When MnNi4Cu3 (P2/c) is calculated with DFT (r2SCAN), the bulk resistivity times mean free path along the axis where the product is largest is 11.7 ×10⁻¹⁶ Ω m² and the transport spin polarization Pt is 76 %. When NbNi2S3 (P21/m, no. 11) is calculated with r²SCAN+rVV10, the bulk resistivity times mean free path along the axis where the product is largest is 106 ×10⁻¹⁶ Ω m². When Al2LaPtRh (P4/nmm, no. 129) is calculated with DFT (r2SCAN), the bulk resistivity times mean free path along the axis where the product is largest is 31.2 ×10⁻¹⁶ Ω m². We ran DFT (r2SCAN) on Mo3NbV2 (P4/mmm, no. 123) and found that its bulk resistivity times mean free path along the axis where the product is largest is 8.82 ×10⁻¹⁶ Ω m². We ran DFT (r2SCAN) on Fe2NbTa3 (P4/mmm, no. 123) and found that its bulk resistivity times mean free path along the axis where the product is largest is 47.9 ×10⁻¹⁶ Ω m². When TbFe2Si2 (I4/mmm) is calculated with DFT (r2SCAN), the bulk resistivity times mean free path along the axis where the product is largest is 26.0 ×10⁻¹⁶ Ω m² and the transport spin polarization Pt is 87 %. When AlLaNi (Pnma, no. 62) is calculated with DFT (r2SCAN), the bulk resistivity times mean free path along the axis where the product is largest is 71.2 ×10⁻¹⁶ Ω m². When BaS6Y4 (Cmcm, no. 63) is calculated with DFT (r2SCAN), the bulk resistivity times mean free path along the axis where the product is largest is 217 ×10⁻¹⁶ Ω m². When MgPtZn (P-62m, no. 189) is calculated with DFT (r2SCAN), the bulk resistivity times mean free path along the axis where the product is largest is 13.3 ×10⁻¹⁶ Ω m². We ran DFT (r2SCAN) on CePdIn2 (Cmcm) and found that its bulk resistivity times mean free path along the axis where the product is largest is 21.5 ×10⁻¹⁶ Ω m² and its transport spin polarization Pt is -16 %. We ran DFT (r2SCAN) on Co3Ir2Pt2 (C2/m) and found that its bulk resistivity times mean free path along the axis where the product is largest is 11.7 ×10⁻¹⁶ Ω m² and its transport spin polarization Pt is -23 %. We ran DFT (r2SCAN) on LiPd6Be5 (Immm) and found that its bulk resistivity times mean free path along the axis where the product is largest is 14.9 ×10⁻¹⁶ Ω m². When Co4Si4Y3 (Immm, no. 71) is calculated with DFT (r2SCAN), the bulk resistivity times mean free path along the axis where the product is largest is 42.2 ×10⁻¹⁶ Ω m² and the transport spin polarization Pt is 23 %. When Ba3Si4Zn4 (Immm, no. 71) is calculated with DFT (r2SCAN), the bulk resistivity times mean free path along the axis where the product is largest is 158 ×10⁻¹⁶ Ω m². We ran DFT (r2SCAN) on Au2Hf3Zr (P4mm, no. 99) and found that its bulk resistivity times mean free path along the axis where the product is largest is 32.3 ×10⁻¹⁶ Ω m². When La2Pd3AuAs4 (P-4m2) is calculated with DFT (r2SCAN), the bulk resistivity times mean free path along the axis where the product is largest is 39.7 ×10⁻¹⁶ Ω m². We ran DFT (r2SCAN) on Al2BaGe2Li2 (R-3m, no. 166) and found that its bulk resistivity times mean free path along the axis where the product is largest is 107 ×10⁻¹⁶ Ω m². We ran r²SCAN+rVV10 on As2SeTe3Y6 (C2/m, no. 12) and found that its bulk resistivity times mean free path along the axis where the product is largest is 39.2 ×10⁻¹⁶ Ω m². We ran DFT (r2SCAN) on IrNi8Sc3 (R3m, no. 160) and found that its bulk resistivity times mean free path along the axis where the product is largest is 20.7 ×10⁻¹⁶ Ω m² and its transport spin polarization Pt is 21 %. We ran DFT (r2SCAN) on Al6HfSc (P4/mmm, no. 123) and found that its bulk resistivity times mean free path along the axis where the product is largest is 15.1 ×10⁻¹⁶ Ω m². We ran DFT (r2SCAN) on BaNi4Sb2 (R-3m, no. 166) and found that its bulk resistivity times mean free path along the axis where the product is largest is 116 ×10⁻¹⁶ Ω m². We ran DFT (r2SCAN) on Ag2La3Ni7 (R-3m, no. 166) and found that its bulk resistivity times mean free path along the axis where the product is largest is 27.6 ×10⁻¹⁶ Ω m². We ran DFT (r2SCAN) on CuRu4Zr5 (P4/mmm, no. 123) and found that its bulk resistivity times mean free path along the axis where the product is largest is 31.7 ×10⁻¹⁶ Ω m². We ran DFT (r2SCAN) on PdPt2Sc5 (Pbam, no. 55) and found that its bulk resistivity times mean free path along the axis where the product is largest is 27.3 ×10⁻¹⁶ Ω m². When Ba2In4NiPd (Amm2, no. 38) is calculated with DFT (r2SCAN), the bulk resistivity times mean free path along the axis where the product is largest is 23.8 ×10⁻¹⁶ Ω m². We ran DFT (r2SCAN) on Ir3RuY4 (P4/mmm, no. 123) and found that its bulk resistivity times mean free path along the axis where the product is largest is 18.8 ×10⁻¹⁶ Ω m². When CuSb (Cmcm, no. 63) is calculated with DFT (r2SCAN), the bulk resistivity times mean free path along the axis where the product is largest is 44.0 ×10⁻¹⁶ Ω m². When MnNbPd14 (P4/mmm, no. 123) is calculated with DFT (r2SCAN), the bulk resistivity times mean free path along the axis where the product is largest is 15.3 ×10⁻¹⁶ Ω m² and the transport spin polarization Pt is 4 %. When GaPd6Sb (P4/mmm, no. 123) is calculated with DFT (r2SCAN), the bulk resistivity times mean free path along the axis where the product is largest is 42.2 ×10⁻¹⁶ Ω m². We ran DFT (r2SCAN) on Ge4La2PtZn3 (P-4m2, no. 115) and found that its bulk resistivity times mean free path along the axis where the product is largest is 54.7 ×10⁻¹⁶ Ω m². We ran DFT (r2SCAN) on YPdB4 (I4/mmm) and found that its bulk resistivity times mean free path along the axis where the product is largest is 28.0 ×10⁻¹⁶ Ω m². When GeNiTa2 (P21/m, no. 11) is calculated with DFT (r2SCAN), the bulk resistivity times mean free path along the axis where the product is largest is 17.6 ×10⁻¹⁶ Ω m².